First-principles data

orthorhombic TaNb<sub>2</sub>V<sub>3</sub>N<sub>6</sub> (space group Amm2); WC; calculated energy band gap 0.00 eV
orthorhombic Ni<sub>2</sub>GeSi (space group Pmc2<sub>1</sub>), (010) surface, slab thickness = 5.6 Å; PBE (remark: doubtful: it includes the strain energy of another functional's geometry); surface energy σ 1.91 J/m2
O3-potassium chromium disulfide, (11-20) surface, slab thickness = 3.6 Å; PBEsol; surface energy σ 0.41 J/m2
Pt2Mo-type MoNi<sub>2</sub> (space group Immm), (110) surface, slab thickness = 10.5 Å; PBE (remark: doubtful: it includes the strain energy of another functional's geometry); surface energy σ 2.23 J/m2
hexagonal HfSTe (space group P-6m2), antimony on the sulfur site, 1 in every 8 substituted; PBE+D3(BJ); energy of substitution 2.25 eV
tetragonal LaSbTe (space group P4/nmm); LDA (remark: doubtful); near-Fermi-level density of states (DOS, window half-width ≈ 0.2 eV) 0.228 states/eV per atom
brookite titania, (010) surface, slab thickness = 9.3 Å; PBE; surface energy σ 0.79 J/m2; vs measured: TiO2 (brookite, Pbca): mean surface energy = 1 J/m² (calorimetry)
hexagonal WMo<sub>2</sub>C<sub>3</sub> (space group P-6m2), neutral carbon vacancy (next to 6 Mo), supercell size: 24 atoms, reference: pure elements; PET-OMat-S (machine-learned potential); energy of formation 2.37 eV
rhombohedral CoCu<sub>3</sub>Al<sub>2</sub> (space group R-3m); PET-OMat-S (machine-learned potential); lowest optical-branch frequency at the BZ center (negative for an imaginary mode) 60.64 1/cm
rhombohedral Ga<sub>2</sub>NAs (space group R3m), neutral oxygen in an interstitial position, cell size N<sub>atoms</sub> = 28; PBE (remark: doubtful: the average over energy may be far from the value at the Fermi level itself, and can even change the other way); near-Fermi-level density of states (DOS, window half-width ≈ 0.4 eV) 0.075 states/eV per atom
α-bismuth(III) oxide (space group P2<sub>1</sub>/c), (010) surface, slab thickness = 16.2 Å; rSCAN; VBM depth below vacuum 5.28 eV
CdS (space group I-4m2), Mn substituting for Cd, under +2% of biaxial strain in the (001) plane, 25% Mn; PBE; calculated largest energy gap near the Fermi level 0.445 eV; calculated ε(lowest unoccupied) − ε(highest occupied) 0.445 eV; vs measured: undoped CdS (wurtzite, P63mc): band gap = 2.42 eV (at Γ)
rhombohedral InAlN<sub>2</sub> (space group R3m); PET-OMAD-S (machine-learned potential); max. Γ phonon freq. (computed cell) 711.6 1/cm
alpha-stannous oxide, isolated sheet, 1L nanosheet; r2SCAN+rVV10; E<sub>form</sub> -1.34 eV per atom
ferruccite (NaBF4) (space group Cmcm), (001) surface, 10.3 Å film; PBEsol; VBM depth below vacuum 9.22 eV
trigonal AuFeTe<sub>2</sub> (space group P-3m1); PW91 (remark: doubtful); near-Fermi-level density of states (DOS, window half-width ≈ 0.2 eV) 0.884 states/eV per atom; average band velocity magnitude at E<sub>F</sub> 2.719 10⁵ m/s
trigonal magnesium tin nitride (space group P3m1), (11-20) surface, slab thickness = 6.8 Å; PBEsol; surface energy σ 1.41 J/m2
trigonal KNa<sub>2</sub>Nb<sub>3</sub>O<sub>9</sub> (space group P3m1); PBE; E<sub>form</sub> -2.54 eV per atom
YAuPb (space group F-43m), (110) surface, 7.1 Å film; PBEsol; near-Fermi-level density of states (DOS, window half-width ≈ 0.2 eV) 0.945 states/eV per atom
tetragonal MnAu<sub>2</sub> (space group I4/mmm), (001) surface, slab thickness = 8.7 Å; PBEsol; near-Fermi-level density of states (DOS, window half-width ≈ 0.2 eV) 0.577 states/eV per atom; spin polarization near the Fermi level -36.11 %; maximum local spin moment 3.879 μB
orthorhombic WGeSi (space group Cmcm), (010) surface, slab thickness = 12.1 Å; PBE (remark: doubtful); work function 4.22 eV
LaYCo2O6 (space group R32); LDA; near-Fermi-level density of states (DOS, window half-width ≈ 0.4 eV) 0.552 states/eV per atom
L12 Fe<sub>3</sub>Ni (space group Pm-3m); PET-OMat-S (machine-learned potential) (remark: doubtful: the cell and its end members may not have kept one structure); mixing energy relative to Ni and Fe in the Fm-3m structure -29.41 meV atom⁻¹
GaAl2PAs2 (space group P3m1); PET-OMat-S (machine-learned potential); V/N 22.7 Å^3/atom